| Crystal | Space group | Case | Theory | Remark | Result |
|---|---|---|---|---|---|
| non-crystalline In–Ga–Zn oxide with [In]:[Ga]:[Zn] = 1:3:2 | - | Ga atom (neighbours O at 1.81, 1.82 and 1.84 Å; H at 1.69 Å; nearest metal Ga at 2.99 Å; 1.69 Å from the defect) at an O vacancy holding one H (charge +1; as H on metal; the missing O was bonded to 3 Ga; nearest metals Ga at 1.7 Å, Ga at 1.9 Å, Ga at 2.0 Å, Zn at 3.5 Å and Zn at 3.5 Å) | HSE06 ΔSCF on r2SCAN geometries | not checked against measurements; a learned potential made the glass; without the cell's charged background, about 0.2 eV higher per unit of positive charge | Ga 2p BE shift vs. mean Ga BE of the defect-free film 0.24 eV |
| low-density non-crystalline InGaZnO₄ (mass density 4.75 g/cm³) | - | metal atom (of those within 4 Å) whose 1s level changes most at an O vacancy (charge +2) | HSE06 ΔSCF on r2SCAN geometries | not checked against measurements; a learned potential made the glass; without the cell's charged background, about 0.2 eV higher per unit of positive charge; some sites include a lasting rearrangement of the glass | Ga 2p core-level shift (CLS) averaged over 8 Ga sites and referenced to the mean Ga binding energy in the defect-free film 0.49 eV; ΔE_B(Ga 2p) relative to the Ga average in the defect-free film (minimum of 8 Ga sites) -0.55 eV; Ga 2p chemical shift with respect to the average Ga 2p binding energy in the defect-free film, highest of 8 sites where that atom is gallium 1.19 eV; Zn 2p core-level shift (CLS) averaged over 10 Zn sites and referenced to the mean Zn binding energy in the defect-free film 0.77 eV; ΔE_B(Zn 2p) relative to the Zn average in the defect-free film (minimum of 10 Zn sites) -0.08 eV; Zn 2p chemical shift with respect to the average Zn 2p binding energy in the defect-free film, highest of 10 sites where that atom is zinc 1.71 eV |
| non-crystalline In–Ga–Zn oxide with [In]:[Ga]:[Zn] = 1:4:1 | - | Ga atom (with a share of the trapped electrons; neighbours O at 1.87, 1.89 and 2.08 Å; nearest metal Ga at 2.52 Å; 1.71 Å from the defect) at an O vacancy (charge 0; the missing O was bonded to 3 Ga; nearest metals Ga at 1.6 Å, Ga at 1.7 Å, Ga at 2.4 Å, Ga at 2.8 Å and Ga at 3.2 Å) | LAK ΔSCF on r2SCAN geometries | not checked against measurements; a learned potential made the glass | Ga 2p BE shift vs. mean Ga BE of the defect-free film -0.19 eV |
| β-Ga2O3 | C2/m | W on Ga's site, charge +3, on the Ga site with 6 O at 1.94 to 2.07 Å, atom: Ga with 6 O at 1.89 to 2.24 Å, 3.2 Å from the defect | HSE06 ΔSCF on r2SCAN geometries | such values missed their lab check, which had only other elements | ΔE_B(Ga 2p) relative to the same site in the perfect lattice 1.43 eV; ΔE_B(Ga 2p) relative to the perfect-crystal Ga site average 1.39 eV |
| non-crystalline In–Ga–Zn oxide with [In]:[Ga]:[Zn] = 2:2:1 | - | Ga atom (with a share of the trapped electrons; neighbours O at 1.89, 1.90 and 1.90 Å; nearest metal In at 2.59 Å; 2.83 Å from the defect) at interstitial H (charge -1; as a hydroxyl; nearest metals Zn at 2.3 Å, Zn at 2.4 Å, Ga at 2.7 Å, Zn at 2.7 Å and Ga at 2.7 Å) | HSE06 ΔSCF on r2SCAN geometries | not checked against measurements; a learned potential made the glass; the structure isn't a minimum in HSE06; metals trap two of the electrons, and in HSE06 such forms are almost never as stable as charge +1; without the cell's charged background, about 0.2 eV higher per unit of positive charge | Ga 2p BE shift vs. mean Ga BE of the defect-free film -0.57 eV |
| wurtzite GaN | P6₃mc | O in an interstitial position, charge 0, atom: Ga with 1 O at 1.81 Å and 3 N at 1.91 to 1.94 Å, 1.8 Å from the defect | HSE06 ΔSCF on r2SCAN geometries | such values missed their lab check, which had only other elements | Ga 2p core-level shift relative to the perfect crystal 0.03 eV |
| amorphous oxide of In and Ga in the atomic ratio 1:5 | - | Ga atom (neighbours O at 1.87, 1.92, 1.98 and 2.00 Å; H at 1.68 Å; nearest metal Ga at 2.95 Å; 1.68 Å from the defect) at an O vacancy holding two H (charge 0; as two H on metals; the missing O was bonded to 1 In and 3 Ga; nearest metals Ga at 2.1 Å, Ga at 2.1 Å, In at 2.3 Å, Ga at 2.8 Å and In at 3.5 Å) | LAK ΔSCF on r2SCAN geometries | not checked against measurements; a learned potential made the glass | Ga 2p BE shift vs. mean Ga BE of the defect-free film -0.34 eV |
| pseudomorphic Al0.25Ga0.75N on GaN(0001) | - | Ga atom (bonded to 1 H at 1.83 Å and 4 N at 1.99 to 2.02 Å; bonded to the added H; 1.6 Å into the Al0.25Ga0.75N from the interface at the Ga face (0001) of GaN) at interstitial H (charge -1; 2.3 Å into the Al0.25Ga0.75N from the interface at the Ga face (0001) of GaN) in a stack | PBEsol ΔSCF on HSE06 geometries | atoms' shifts narrowly missed their lab check; one small model of the interface; the alloy is an ordered stand-in; includes this model's interface dipole | Ga 2p CLS vs. the mean BE in the defect-free GaN interior -0.58 eV; initial-state Ga 2p CLS vs. the mean line of the defect-free GaN interior -0.61 eV; Ga 2p CLS, final-state term (zero at the mean line inside defect-free GaN) 0.03 eV |